## otherwise H-covered Si(001)-2×1, gain peak (mostly the symmetric Si-H stretch of SiH2 bonded to Cl and Si) in the infrared difference spectrum (after less before, reacting groups only, field normal to the surface, 20 cm-1 line width) of the step SiH2Cl2(g) → SiH2Cl* + Cl* (at the two atoms of one dimer (bare Si and bare Si)), 2.4 nm² cell
r²SCAN+rVV10 results
remark: the product may have lower forms
ω_harm: 2207 cm^-1

## (101)-oriented alpha-cristobalite SiO2 with 4.9 surface NH2 sites per nm², band of the symmetric C-H stretch of CH3 bonded to Si (3 modes per cell) at the reacting site after the step N-H* + SiMe3(NMe2) → N-SiMe3* + HNMe2, computational cell 1.6 nm² in area
rev-vdW-DF2 results
remark: such values missed their lab check in r2SCAN+rVV10; one of several forms of this termination; the product may have lower forms
intensity-weighted ⟨ν̃_harm⟩: 2928 cm^-1